With r2SCAN meta-GGA, we obtain for a V2MnFe(110) slab [P4/mmm] (4.0-Å-thick slab) (remark: doubtful) a surface formation energy of 3.29 J/m^2.